## regular Si-Si bond with added H and OH near the interface of SiO2 on Si0.5Ge0.5(001) strained to Si, within Si₀.₅Ge₀.₅, 1.6 Å from interface no. 1
r2SCAN results
remark: one site in one model; a lower structure may be missing; its depth differs with its charge; not checked against measurements
ΔE_rxn for passivation against H₂ and O₂ molecules at a mid-gap E_F of Si₀.₅Ge₀.₅ (negative exothermic): -2.83 eV
passivation reaction energy (negative if exothermic) from H2O (Fermi level at mid-gap of Si0.5Ge0.5): -0.35 eV